Simulation summary

Boltzmann equation in PET-MAD, on a structure that the potential relaxed and DFT didn't run on In4Sb2S9 (space group P-3c1), temperature: 300 finished: MLIP-BTE ⟨κ_lat⟩ at room temperature = 1.28 W/(m K), maximum directional lattice thermal conductivity κ_lat at room temperature (BTE with MLIP force constants) = 1.58 W/(m K), κL along the lowest-κ direction at room temperature (MLIP, BTE) = 1.13 W/(m K), ratio of κL along the most conductive direction to that along the least conductive at room temperature (Boltzmann transport, ML interatomic potential) = 1.40, direction-averaged LTC in the isotopically pure limit at room temperature (MLP-based phonon BTE) = 1.31 W/(m K), average phonon linewidth as a percentage of frequency at room temperature from a BTE calculation with a machine learning potential (MLP) = 6.36 %
Boltzmann equation in PET-MAD, on a structure that the potential relaxed and DFT didn't run on scheelite-type calcium molybdenum oxide (space group I4_1/a, No. 88), temperature: 300 finished: MLIP-BTE ⟨κ_lat⟩ at room temperature = 3.46 W/(m K), maximum directional lattice thermal conductivity κ_lat at room temperature (BTE with MLIP force constants) = 3.62 W/(m K), κL along the lowest-κ direction at room temperature (MLIP, BTE) = 3.12 W/(m K), ratio of κL along the most conductive direction to that along the least conductive at room temperature (Boltzmann transport, ML interatomic potential) = 1.16, direction-averaged LTC in the isotopically pure limit at room temperature (MLP-based phonon BTE) = 3.50 W/(m K), average phonon linewidth as a percentage of frequency at room temperature from a BTE calculation with a machine learning potential (MLP) = 2.48 %; vs observed: thermal conductivity = 3.97 W/(m K) (298 K)
Boltzmann equation in PET-MAD, on a structure that the potential relaxed and DFT didn't run on cubic Al8BiP7 (space group F-43m, No. 216), temperature: 300 finished: MLIP-BTE ⟨κ_lat⟩ at room temperature = 30.14 W/(m K), maximum directional lattice thermal conductivity κ_lat at room temperature (BTE with MLIP force constants) = 30.14 W/(m K), κL along the lowest-κ direction at room temperature (MLIP, BTE) = 30.14 W/(m K), ratio of κL along the most conductive direction to that along the least conductive at room temperature (Boltzmann transport, ML interatomic potential) = 1.00, direction-averaged LTC in the isotopically pure limit at room temperature (MLP-based phonon BTE) = 30.14 W/(m K), average phonon linewidth as a percentage of frequency at room temperature from a BTE calculation with a machine learning potential (MLP) = 0.39 %
Boltzmann equation in PET-MAD, on a structure that the potential relaxed and DFT didn't run on rhombohedral CaTi(BO3)2 (space group R-3, No. 148), temperature: 300 finished: MLIP-BTE ⟨κ_lat⟩ at room temperature = 8.74 W/(m K), maximum directional lattice thermal conductivity κ_lat at room temperature (BTE with MLIP force constants) = 9.81 W/(m K), κL along the lowest-κ direction at room temperature (MLIP, BTE) = 6.59 W/(m K), ratio of κL along the most conductive direction to that along the least conductive at room temperature (Boltzmann transport, ML interatomic potential) = 1.49, direction-averaged LTC in the isotopically pure limit at room temperature (MLP-based phonon BTE) = 8.86 W/(m K), average phonon linewidth as a percentage of frequency at room temperature from a BTE calculation with a machine learning potential (MLP) = 1.49 %
Boltzmann equation in PET-OMat, on a structure that the potential relaxed and DFT didn't run on rhombohedral In7Te10 (space group R32, No. 155), temperature: 300, grain: 50 finished: MLIP-BTE ⟨κ_lat⟩ at room temperature = 0.64 W/(m K), maximum directional lattice thermal conductivity κ_lat at room temperature (BTE with MLIP force constants) = 0.91 W/(m K), κL along the lowest-κ direction at room temperature (MLIP, BTE) = 0.50 W/(m K), ratio of κL along the most conductive direction to that along the least conductive at room temperature (Boltzmann transport, ML interatomic potential) = 1.83, direction-averaged LTC in the isotopically pure limit at room temperature (MLP-based phonon BTE) = 0.64 W/(m K), average phonon linewidth as a percentage of frequency at room temperature from a BTE calculation with a machine learning potential (MLP) = 2.10 %
Boltzmann equation in PET-MAD, on a structure that the potential relaxed and DFT didn't run on dolomite-type CaSn(BO3)2, temperature: 300 finished: MLIP-BTE ⟨κ_lat⟩ at room temperature = 11.05 W/(m K), maximum directional lattice thermal conductivity κ_lat at room temperature (BTE with MLIP force constants) = 12.63 W/(m K), κL along the lowest-κ direction at room temperature (MLIP, BTE) = 7.89 W/(m K), ratio of κL along the most conductive direction to that along the least conductive at room temperature (Boltzmann transport, ML interatomic potential) = 1.60, direction-averaged LTC in the isotopically pure limit at room temperature (MLP-based phonon BTE) = 11.35 W/(m K), average phonon linewidth as a percentage of frequency at room temperature from a BTE calculation with a machine learning potential (MLP) = 1.28 %
Boltzmann equation in PET-MAD, on a structure that the potential relaxed and DFT didn't run on BaPo (space group Fm-3m), temperature: 300 finished: MLIP-BTE ⟨κ_lat⟩ at room temperature = 5.48 W/(m K), maximum directional lattice thermal conductivity κ_lat at room temperature (BTE with MLIP force constants) = 5.48 W/(m K), κL along the lowest-κ direction at room temperature (MLIP, BTE) = 5.48 W/(m K), ratio of κL along the most conductive direction to that along the least conductive at room temperature (Boltzmann transport, ML interatomic potential) = 1.00, direction-averaged LTC in the isotopically pure limit at room temperature (MLP-based phonon BTE) = 5.49 W/(m K), average phonon linewidth as a percentage of frequency at room temperature from a BTE calculation with a machine learning potential (MLP) = 1.23 %
Boltzmann equation in PET-OMat, on a structure that the potential relaxed and DFT didn't run on monoclinic Y6Pt2C (space group P2_1/c, No. 14), temperature: 300 (remark: without scattering by electrons; metallic, and in good metals electrons carry most of the heat; the lattice part leaves out scattering by electrons, so may be too high) finished: MLIP-BTE ⟨κ_lat⟩ at room temperature = 0.985 W/(m K), maximum directional lattice thermal conductivity κ_lat at room temperature (BTE with MLIP force constants) = 1.11 W/(m K), κL along the lowest-κ direction at room temperature (MLIP, BTE) = 0.90 W/(m K), ratio of κL along the most conductive direction to that along the least conductive at room temperature (Boltzmann transport, ML interatomic potential) = 1.23, direction-averaged LTC in the isotopically pure limit at room temperature (MLP-based phonon BTE) = 0.99 W/(m K), MLIP lattice thermal conductivity in the a direction at room temperature from the phonon BTE = 1.10 W/(m K)